Simulation summary

Compound  Symmetry  System  Method  Remark  Result  experiment
CaAl2ZrO6  R3  -  PBEsol  doubtful  electron effective mass 2.03 m_0  -
C7H6Bi2  P21  -  rVV10  -  average volume per atom 13.9 Å³ per atom  -
Ga7NP6  I-4m2  -  HSE06  -  calculated bandgap energy 1.68 eV  -
Ru2CoAgAl6  Amm2  under 10 GPa pressure  AM05  -  DOS near EF (about ±0.2 eV) 0.355 states/eV per atom  -
Cs2CrClBr5  I4mm  spins ferromagnetic  WC  -  net magnetization 0.23 μB per atom  -
Y3PdIn5  P-62m  uniaxial strain ∥ [1-100]: -1.5%  PBEsol+DMFT  -  calculated bandgap energy 0.00 eV  -
B2SbAs  Cm  -  PET-OMAD-S (machine-learned potential)  -  average volume per atom 15.7 Å³ per atom  -
chlorothiazide form I (C7H6ClN3O4S2)  -  under biaxial strain of +1.5% in the (001) plane, other dimensions fixed  HSE06+D3  -  nearest-neighbor distance averaged over all atoms 1.246 Å; shortest O–neighbor distance in the first coordination shell 1.421 Å; largest O–ligand distance in the first coordination shell 1.427 Å  -
Pt4CoNi  P4/nmm  [110]–[001] shear strain: +3%  HSE06  -  calculated bandgap energy 0.00 eV  -
Co2NiAl  Fm-3m  uniaxial strain ∥ [111]: -1.6%  PBEsol+DMFT  -  highest long-lived on-site d-electron moment in the paramagnetic (PM) phase 0.543 μB; highest instantaneous on-site magnetic moment of the d electrons 1.458 μB; mass enhancement m*/m 1.961  -
vanadium dioxide  C2/m  -  PBEsol  -  calculated bandgap energy 0.00 eV  VO2 (phase not stated): band gap 0.6 eV (insulating phase)
MgTl2CdF6  P4/mmm  under 3 GPa pressure  GAM  doubtful  direction-averaged hole mass mh (harmonic mean) 1.236 m_0  -
CoPtF6  P-31c  -  r2SCAN+rVV10  -  maximum atom-resolved spin moment 2.678 μB  -
cuprous oxide  Fm-3m  -  r²SCAN  doubtful: the cell is unstable against strain in DFT  second-order elastic constant C11 170.9 GPa; second-order elastic constant C12 122.5 GPa; second-order elastic constant C44 -23.06 GPa  -
alpha-NaHg  -  -  PBEsol  -  DOS near EF (about ±0.4 eV) 0.374 states/eV per atom  -
Al3Ga4P6As  R3m  -  r2SCAN0  -  calculated min. direct gap 3.249 eV  -